formula  case  functional  remark  initial-state O 1s core-level binding energy shift relative to the O average in the defect-free film [eV]  ΔEB(O 1s, initial state) with respect to the same site in the defect-free cell [eV]
amorphous In-Ga oxide (In:Ga = 2:1)  O atom (bonded to 3 In and 1 Ga; to 2 In and 1 Ga without the defect; 2.67 Å from the defect) at interstitial H (charge -1; as a hydroxyl; nearest metals Ga at 2.5 Å, In at 2.5 Å, In at 2.9 Å, In at 2.9 Å and Ga at 2.9 Å)  r2SCAN  not checked against measurements; a learned potential made the glass; metals trap two of the electrons, and in HSE06 such forms are almost never as stable as charge +1; includes a lasting rearrangement of the glass; without the cell's charged background, about 0.2 eV higher per unit of positive charge; with the core hole its sign may differ  -0.09  -0.53
amorphous In-Ga-Zn oxide (In:Ga:Zn = 2:3:1)  O atom (bonded to 3 Ga; to 3 Ga and 1 Zn without the defect; 2.38 Å from the defect) at an O vacancy holding one H (charge +1; as H on metal; the missing O was bonded to 3 In and 1 Ga; nearest metals In at 2.3 Å, In at 2.4 Å, Ga at 2.4 Å, In at 2.5 Å and Ga at 2.8 Å)  r2SCAN  not checked against measurements; a learned potential made the glass; without the cell's charged background, about 0.2 eV higher per unit of positive charge; with the core hole its sign may differ  0.70  0.39
amorphous In-Ga-O with In:Ga = 1:2  O atom (bonded to 3 In; 3.84 Å from the defect) at an O vacancy (charge 0; the missing O was bonded to 2 In and 1 Ga; nearest metals Ga at 1.5 Å, In at 1.8 Å, In at 2.3 Å, Ga at 3.4 Å and Ga at 3.4 Å)  r2SCAN  not checked against measurements; a learned potential made the glass; with the core hole its sign may differ  0.16  -0.02
a-InGaZnO (In:Ga:Zn = 4:1:1)  O atom (bonded to 2 In and 1 Zn; 3.13 Å from the defect) at an O vacancy with one H 2.6 Å away (charge -1; as H on metal; the missing O was bonded to 3 In and 1 Zn; the metals nearest to the vacant site are Ga at 1.7 Å, In at 1.7 Å, In at 2.5 Å, In at 2.9 Å and Zn at 3.2 Å)  r2SCAN  not checked against measurements; a learned potential made the glass; metals trap two of the electrons, and in HSE06 such forms are almost never as stable as charge +1; without the cell's charged background, about 0.2 eV higher per unit of positive charge; with the core hole its sign may differ  0.04  0.16
amorphous Ga-Zn-O with Ga:Zn = 1:1  O atom (bonded to 2 Ga and 1 Zn; to 2 Ga and 2 Zn without the defect; 4.00 Å from the defect) at interstitial H (charge -1; as H on metal; nearest metals Zn at 1.6 Å, Zn at 1.7 Å, Ga at 2.8 Å, Ga at 3.3 Å and Zn at 3.4 Å)  r2SCAN  not checked against measurements; a learned potential made the glass; usually not the lowest form at this charge; includes a lasting rearrangement of the glass; without the cell's charged background, about 0.2 eV higher per unit of positive charge; with the core hole its sign may differ  0.17  -0.70
amorphous In-Ga-Zn oxide (In:Ga:Zn = 3:2:1)  O atom (bonded to 2 In and 1 Ga; 2.58 Å from the defect) at interstitial H (charge +1; as a hydroxyl; nearest metals In at 2.6 Å, In at 2.7 Å, In at 2.7 Å, Ga at 2.8 Å and In at 3.0 Å)  r2SCAN  not checked against measurements; a learned potential made the glass; without the cell's charged background, about 0.2 eV higher per unit of positive charge; with the core hole its sign may differ  -0.18  0.25
amorphous Ga-Zn-O with Ga:Zn = 5:1  O atom (bonded to 2 Ga and 1 Zn; 2.55 Å from the defect) at an O vacancy holding one H (charge +1; as H on metal; the missing O was bonded to 3 Ga and 1 Zn; nearest metals Ga at 1.7 Å, Ga at 2.1 Å, Ga at 2.3 Å, Zn at 2.8 Å and Ga at 3.5 Å)  r2SCAN  not checked against measurements; a learned potential made the glass; without the cell's charged background, about 0.2 eV higher per unit of positive charge; with the core hole its sign may differ  -0.07  0.31
amorphous InGaZnO4 (a-InGaZnO4)  O atom (bonded to 2 In, 1 Ga and 1 Zn; 3.97 Å from the defect) at interstitial H (charge +1; as a hydroxyl; nearest metals Ga at 2.3 Å, In at 2.5 Å, Zn at 2.5 Å, In at 2.8 Å and In at 3.4 Å)  r2SCAN  not checked against measurements; a learned potential made the glass; includes a lasting rearrangement of the glass; without the cell's charged background, about 0.2 eV higher per unit of positive charge; with the core hole its sign may differ  -0.34  0.09